First-principles data

Mo₂Sr₅N₇(010) surface (P1̄) by r2SCAN+rVV10 -> specific surface energy 1.07 J/m2